DFT results

r2SCAN+rVV10 predicts that SrAg2GeSe4 (Pmn21) has an energy offset between the first and second valence bands of 0.35 eV.
r2SCAN+rVV10 gives barium platinum nitride (Ba₈PtN₂) (C2/c) a nearest-neighbour Ba–N distance of 2.44 Å and a nearest-neighbour Ba–Pt distance of 3.10 Å.
r2SCAN+U predicts that Ca₈Co₃O₂₈Si₈Zn (P-4) has an average atomic basin volume of calcium from Bader analysis of 12.5 Å³, an average atomic basin volume of zinc from Bader analysis of 10.0 Å³, an average atomic basin volume of cobalt from Bader analysis of 10.7 Å³, an average atomic basin volume of silicon from Bader analysis of 2.9 Å³ and an average atomic basin volume of oxygen from Bader analysis of 16.0 Å³.
r2SCAN gives EuC10 (Im-3) a net magnetic moment μ of 0.63 μB per atom.
r2SCAN predicts that the Co-Ga compound Co₂Ga₉ (P2₁/c) has a cell volume per atom of 15.2 Å3/atom.
r2SCAN gives the Sr-Pt-Ga compound SrPtGa₃ (Cmcm) an EFG V_zz (Sr) of 2.14 ×10²¹ V/m², a η_Q(Sr) of 0.83, a magnitude of the Sr quadrupole coupling constant of 15.8 MHz and a frequency of the uppermost Sr NQR line of 2.48 MHz.
r2SCAN gives copper vanadium sulfide (Cu₃V₄S₈) (Cm) an average partial charge on copper by Bader partitioning of 0.57 e, an average partial charge on vanadium by Bader partitioning of 1.51 e and an average partial charge on sulfur by Bader partitioning of -0.97 e.
HSE06 gives Cs3SrMn2Cl9 (P-3m1) a calculated bandgap energy of 5.82 eV.